Computed values

Compound, Symmetry, Method, Result
FrScTe2, P63/mmc, SG4, second-order elastic constant C13 20.63 GPa; second-order elastic constant C33 66.70 GPa; second-order elastic constant C44 21.26 GPa; Poisson's ratio (Voigt–Reuss–Hill average) 0.260; polycrystalline longitudinal sound velocity 2.996 km/s; S-wave velocity of the polycrystalline material 1.707 km/s
Li2Nb2Se3S, P3m1, DFT-LDA, second-order elastic constant C13 42.15 GPa; second-order elastic constant C33 120.3 GPa; second-order elastic constant C44 52.31 GPa; Poisson's ratio (Voigt–Reuss–Hill average) 0.216; polycrystalline longitudinal sound velocity 5.182 km/s; S-wave velocity of the polycrystalline material 3.119 km/s
CdHfN2, P3m1, DFT (PBEsol), second-order elastic constant C13 101.9 GPa; second-order elastic constant C33 343.5 GPa; second-order elastic constant C44 25.94 GPa; Poisson's ratio (Voigt–Reuss–Hill average) 0.346; polycrystalline longitudinal sound velocity 5.164 km/s; S-wave velocity of the polycrystalline material 2.506 km/s
Hf2CSb, R-3m, DFT (PBEsol), second-order elastic constant C13 111.9 GPa; second-order elastic constant C33 230.0 GPa; second-order elastic constant C44 53.97 GPa; polarization-averaged intraband plasma energy 5.277 eV; intraband plasma frequency ω_p (E ∥ ab) 6.090 eV; unscreened plasma frequency along c 3.060 eV
CaPbTe2, R-3m, DFT (r2SCAN), second-order elastic constant C13 30.52 GPa; second-order elastic constant C33 64.99 GPa; second-order elastic constant C44 35.35 GPa; Poisson's ratio (Voigt–Reuss–Hill average) 0.250; polycrystalline longitudinal sound velocity 3.470 km/s; S-wave velocity of the polycrystalline material 2.002 km/s
Ag2CuIn, P4/mmm, DFT (r2SCAN), second-order elastic constant C13 83.19 GPa; second-order elastic constant C33 112.6 GPa; second-order elastic constant C44 42.07 GPa; Poisson's ratio (Voigt–Reuss–Hill average) 0.379
Cu2STe, P-4m2, DFT (PBEsol), second-order elastic constant C13 75.78 GPa; second-order elastic constant C33 103.1 GPa; second-order elastic constant C44 21.53 GPa; polarization-averaged intraband plasma energy 4.826 eV; intraband plasma frequency ω_p (E ∥ ab) 5.323 eV; unscreened plasma frequency along c 3.631 eV
MgHgZn2Se4, P-4m2, DFT (PBEsol), second-order elastic constant C13 48.55 GPa; second-order elastic constant C33 74.19 GPa; second-order elastic constant C44 27.59 GPa; Poisson's ratio (Voigt–Reuss–Hill average) 0.342; polycrystalline longitudinal sound velocity 3.848 km/s; S-wave velocity of the polycrystalline material 1.888 km/s
Au3Zn, P-6m2, optB86b-vdW, second-order elastic constant C13 121.3 GPa; second-order elastic constant C33 212.2 GPa; second-order elastic constant C44 32.43 GPa; Poisson's ratio (Voigt–Reuss–Hill average) 0.416; polycrystalline longitudinal sound velocity 3.269 km/s; S-wave velocity of the polycrystalline material 1.238 km/s
SrAgO2, P4/mmm, DFT (PBEsol), second-order elastic constant C13 29.28 GPa; second-order elastic constant C33 138.3 GPa; second-order elastic constant C44 27.54 GPa; Poisson's ratio (Voigt–Reuss–Hill average) 0.286; polycrystalline longitudinal sound velocity 5.214 km/s; S-wave velocity of the polycrystalline material 2.853 km/s
ScZnAsO, P4/nmm, DFT (PBEsol), second-order elastic constant C13 44.64 GPa; second-order elastic constant C33 140.6 GPa; second-order elastic constant C44 12.27 GPa; Poisson's ratio (Voigt–Reuss–Hill average) 0.339
Cs2RuClBr5, I4mm, DFT (PBEsol), second-order elastic constant C13 8.83 GPa; second-order elastic constant C33 18.05 GPa; second-order elastic constant C44 7.72 GPa; highest spin magnetic moment among all atomic sites 1.297 μB; Poisson's ratio (Voigt–Reuss–Hill average) 0.277; polycrystalline longitudinal sound velocity 2.082 km/s
Ti2SiC, P4/mmm, DFT-LDA, second-order elastic constant C13 69.24 GPa; second-order elastic constant C33 392.8 GPa; second-order elastic constant C44 56.36 GPa; Poisson's ratio (Voigt–Reuss–Hill average) 0.281; polycrystalline longitudinal sound velocity 8.189 km/s; S-wave velocity of the polycrystalline material 4.518 km/s
Ti2CuAl3, R-3m, DFT (PBEsol), second-order elastic constant C13 66.23 GPa; second-order elastic constant C33 271.2 GPa; second-order elastic constant C44 93.27 GPa; highest spin magnetic moment among all atomic sites 0.131 μB; Poisson's ratio (Voigt–Reuss–Hill average) 0.197; polycrystalline longitudinal sound velocity 7.597 km/s
AgScGeS4, I-4, DFT (PBEsol), second-order elastic constant C13 32.19 GPa; second-order elastic constant C33 47.39 GPa; second-order elastic constant C44 12.23 GPa; Poisson's ratio (Voigt–Reuss–Hill average) 0.376; polycrystalline longitudinal sound velocity 3.353 km/s; S-wave velocity of the polycrystalline material 1.493 km/s
Al4PAs3, P-4m2, DFT (PBEsol), "second-order elastic constant C13 57.33 GPa; second-order elastic constant C33 112.1 GPa; second-order elastic constant C44 53.04 GPa; Poisson's ratio (Voigt–Reuss–Hill average) 0.271; theoretical Vickers hardness (H_v, empirical model) 6.176 GPa; polycrystalline longitudinal sound velocity 6.202 km/s"
Ba2SrO3, P-3m1, DFT (r2SCAN), second-order elastic constant C13 54.59 GPa; second-order elastic constant C33 138.1 GPa; second-order elastic constant C44 45.66 GPa; Poisson's ratio (Voigt–Reuss–Hill average) 0.275; polycrystalline longitudinal sound velocity 4.912 km/s; S-wave velocity of the polycrystalline material 2.735 km/s
NbNi2, P6/mmm, DFT (PBEsol), second-order elastic constant C13 136.1 GPa; second-order elastic constant C33 349.2 GPa; second-order elastic constant C44 26.09 GPa; Poisson's ratio (Voigt–Reuss–Hill average) 0.403; polycrystalline longitudinal sound velocity 5.522 km/s; S-wave velocity of the polycrystalline material 2.229 km/s
Ti2PdN, R3m, DFT (PBEsol), second-order elastic constant C13 123.3 GPa; second-order elastic constant C33 376.5 GPa; second-order elastic constant C44 52.70 GPa; polarization-averaged intraband plasma energy 3.389 eV; intraband plasma frequency ω_p (E ∥ ab) 3.868 eV; unscreened plasma frequency along c 2.127 eV
SrCa2S3, P-3m1, GAM, second-order elastic constant C13 30.57 GPa; second-order elastic constant C33 96.89 GPa; second-order elastic constant C44 39.18 GPa; Poisson's ratio (Voigt–Reuss–Hill average) 0.220; polycrystalline longitudinal sound velocity 5.883 km/s; S-wave velocity of the polycrystalline material 3.524 km/s
K2NaAuO, P4/mmm, DFT (PBEsol), second-order elastic constant C13 12.48 GPa; second-order elastic constant C33 57.98 GPa; second-order elastic constant C44 13.71 GPa; Poisson's ratio (Voigt–Reuss–Hill average) 0.249; polycrystalline longitudinal sound velocity 3.246 km/s; S-wave velocity of the polycrystalline material 1.875 km/s
Zn2SiO4, I-42m, DFT (PBEsol), second-order elastic constant C13 96.65 GPa; second-order elastic constant C33 128.8 GPa; second-order elastic constant C44 54.08 GPa; Poisson's ratio (Voigt–Reuss–Hill average) 0.352; polycrystalline longitudinal sound velocity 5.998 km/s; S-wave velocity of the polycrystalline material 2.866 km/s
HfTi2Cu3, P-3m1, DFT (PBEsol), second-order elastic constant C13 119.9 GPa; second-order elastic constant C33 197.2 GPa; second-order elastic constant C44 29.64 GPa; highest spin magnetic moment among all atomic sites 0.704 μB; Poisson's ratio (Voigt–Reuss–Hill average) 0.392; polycrystalline longitudinal sound velocity 4.613 km/s
CaMgSe2, P4/mmm, DFT (PBEsol), second-order elastic constant C13 25.05 GPa; second-order elastic constant C33 121.0 GPa; second-order elastic constant C44 30.47 GPa; Poisson's ratio (Voigt–Reuss–Hill average) 0.233; polycrystalline longitudinal sound velocity 5.157 km/s; S-wave velocity of the polycrystalline material 3.045 km/s
TiZrPtS6, P3m1, r2SCAN+D3(BJ), second-order elastic constant C13 13.65 GPa; second-order elastic constant C33 38.21 GPa; second-order elastic constant C44 14.74 GPa; Poisson's ratio (Voigt–Reuss–Hill average) 0.218
SrNiCu2, R3m, DFT (PBEsol), second-order elastic constant C13 20.54 GPa; second-order elastic constant C33 107.0 GPa; second-order elastic constant C44 13.02 GPa; Poisson's ratio (Voigt–Reuss–Hill average) 0.304; polycrystalline longitudinal sound velocity 4.252 km/s; S-wave velocity of the polycrystalline material 2.255 km/s
K3F2Cl, P-3m1, WC, second-order elastic constant C13 19.56 GPa; second-order elastic constant C33 43.26 GPa; second-order elastic constant C44 20.45 GPa; Poisson's ratio (Voigt–Reuss–Hill average) 0.264; polycrystalline longitudinal sound velocity 4.465 km/s; S-wave velocity of the polycrystalline material 2.530 km/s
AgAuAl2O4, P-6m2, DFT (PBEsol), second-order elastic constant C13 90.18 GPa; second-order elastic constant C33 502.9 GPa; second-order elastic constant C44 26.31 GPa; Poisson's ratio (Voigt–Reuss–Hill average) 0.331
BaPtWO6, P312, DFT (PBEsol), second-order elastic constant C13 64.92 GPa; second-order elastic constant C33 102.2 GPa; second-order elastic constant C44 32.96 GPa; Poisson's ratio (Voigt–Reuss–Hill average) 0.345; polycrystalline longitudinal sound velocity 4.360 km/s; S-wave velocity of the polycrystalline material 2.122 km/s
CsRb3Se2, P-4m2, WC, second-order elastic constant C13 9.18 GPa; second-order elastic constant C33 25.59 GPa; second-order elastic constant C44 5.38 GPa; Poisson's ratio (Voigt–Reuss–Hill average) 0.309; polycrystalline longitudinal sound velocity 2.587 km/s; S-wave velocity of the polycrystalline material 1.359 km/s
Nb2TaRh, P4/mmm, hybrid DFT (HSE06), second-order elastic constant C13 159.7 GPa; second-order elastic constant C33 315.6 GPa; second-order elastic constant C44 68.15 GPa; Poisson's ratio (Voigt–Reuss–Hill average) 0.398
Y2SiS, P4/mmm, DFT (PBEsol), second-order elastic constant C13 22.15 GPa; second-order elastic constant C33 214.4 GPa; second-order elastic constant C44 39.75 GPa; Poisson's ratio (Voigt–Reuss–Hill average) 0.244; polycrystalline longitudinal sound velocity 5.861 km/s; S-wave velocity of the polycrystalline material 3.411 km/s